## WMoIrAg in Pmm2, No. 25, lattice parameters set to WMoIrCu values
DFT (PBEsol) results
electronic DOS in a window of about ±0.2 eV centered on the Fermi energy: 0.636 states/eV per atom
⟨v_F⟩: 4.150 10⁵ m/s
intraband plasma frequency ω_p (isotropic average): 4.981 eV
orientationally averaged ρλ figure of merit: 9.439 10⁻¹⁶ Ω m²

## LaPtIn in P-62m
DFT (PBE) results
electronic DOS in a window of about ±0.2 eV centered on the Fermi energy: 0.706 states/eV per atom

## Ca2FeNbO6 in Pmm2, No. 25
DFT (r2SCAN) results
electronic DOS in a window of about ±0.2 eV centered on the Fermi energy: 0.100 states/eV per atom
spin polarization near E_F: -53.15 %
largest local magnetic moment (spin contribution): 3.984 μ_B

## HfVAsP in Imm2, No. 44
DFT (r2SCAN) results
electronic DOS in a window of about ±0.2 eV centered on the Fermi energy: 0.333 states/eV per atom
⟨v_F⟩: 2.398 10⁵ m/s
spin polarization near E_F: -10.70 %
largest local magnetic moment (spin contribution): 1.000 μ_B

## In2O in Pn-3m, No. 224, at a pressure of 2 GPa
DFT (r2SCAN) results
electronic DOS in a window of about ±0.2 eV centered on the Fermi energy: 0.432 states/eV per atom

## RuPdZnPb in P4mm, No. 99, under biaxial strain of +1.6% in the (001) plane, other dimensions fixed
DFT (PBE) results
electronic DOS in a window of about ±0.2 eV centered on the Fermi energy: 0.446 states/eV per atom
⟨v_F⟩: 4.582 10⁵ m/s
energy relative to the unstrained structure: 7.271 meV/atom
direction-averaged in-plane stress σ_ip (positive for tension): 3.917 GPa

## Zr3CN in R-3, No. 148
DFT (LDA) results
electronic DOS in a window of about ±0.2 eV centered on the Fermi energy: 0.741 states/eV per atom

## LiAg2 in P-3m1, No. 164
DFT (PBEsol) results
electronic DOS in a window of about ±0.2 eV centered on the Fermi energy: 0.278 states/eV per atom
⟨v_F⟩: 11.23 10⁵ m/s
G_Hill: 26.41 GPa
VRH Young's modulus: 70.78 GPa
C11: 143.5 GPa
C12: 69.17 GPa

## RbFePBr in Cc, No. 9, +1% uniaxial strain parallel to [001]
DFT (LDA) results
remark: doubtful
electronic DOS in a window of about ±0.2 eV centered on the Fermi energy: 0.645 states/eV per atom

## Nb3W2Mo2 in Fmm2, No. 42, (001) plane strained biaxially by +2.25%
optB88-vdW results
electronic DOS in a window of about ±0.2 eV centered on the Fermi energy: 0.669 states/eV per atom

## Fe2CuPt3Ni2 in Pmmm, No. 47
DFT (PBEsol) results
remark: not the ground state
electronic DOS in a window of about ±0.2 eV centered on the Fermi energy: 0.866 states/eV per atom
spin polarization near E_F: -55.18 %
largest local magnetic moment (spin contribution): 2.995 μ_B

## Ga2NAs in P3m1, on the lattice of Ga2NP
RPBE results
electronic DOS in a window of about ±0.2 eV centered on the Fermi energy: 0.129 states/eV per atom